DFT results

HfTaP2 [Imm2] | r2SCAN meta-GGA | incompressibility: 177 GPa
TaNi2B2 [I4/mmm] | r2SCAN meta-GGA | incompressibility: 298 GPa